Calculated properties

InAl3As4 (Amm2), -1% biaxial strain in the (010) plane / r2SCAN / strain-induced change in total energy: 2.195 meV/atom / average of the two in-plane principal stresses (tension taken as positive): -1.478 GPa